CaCu<sub>2</sub>Sn<sub>2</sub> (C2/m) was studied in PBEsol, where its Θ<sub>D</sub> (elastic) equals 263.2 K.